Simulation summary

one Mn atom in Mo(110) (substitutional site, top surface layer) | rev-vdW-DF2 | height of the manganese atom over the uppermost atoms of the pristine surface -0.05 Å | shift of Mn from its lattice site 0.05 Å | Mn–Mo nearest-neighbour distance 2.63 Å | Bader effective charge of Mn 0.04 e | change in the slab's magnetic moment 2.6 μB | max. host atom displacement 0.04 Å